Computed values

We ran PBE+D3(BJ) on triclinic AgF$_{6}$Ge (space group P$\bar{1}$, no. 2) (remark: doubtful: it includes the strain energy of another functional's geometry) and found that its energy of formation is -1.9 eV per atom. When tetragonal Ge$_{2}$HfO$_{8}$Ti (space group I$\bar{4}$, no. 82) is calculated with MACE-MPA-0 (machine-learned potential), the energy of formation is -2.6 eV per atom. When tetragonal BaO$_{2}$SeZr (space group P4/mmm, no. 123) is calculated with MACE-MPA-0 (machine-learned potential), the energy of formation is -2.6 eV per atom. When VMoGeSi3 (space group Amm2) is calculated with PET-OMat-S (machine-learned potential), the energy of formation is -0.3 eV per atom. We ran PBE+rVV10L on monoclinic Ge$_{2}$N$_{4}$Sn (space group P2$_{1}$/m, no. 11) (remark: doubtful: it includes the strain energy of another functional's geometry) and found that its energy of formation is 0.0 eV per atom. We ran PBE+U on V2Cr2TlO10 (space group C2/m) and found that its energy of formation is -2.0 eV per atom. When Fe7Si4 (space group P-6m2) is calculated with r²SCAN (remark: doubtful), the energy of formation is -0.1 eV per atom. We ran RPBE on trigonal S$_{2}$SeY$_{2}$ (space group P$\bar{3}$m1, no. 164) (remark: doubtful: it includes the strain energy of another functional's geometry) and found that its energy of formation is -1.6 eV per atom.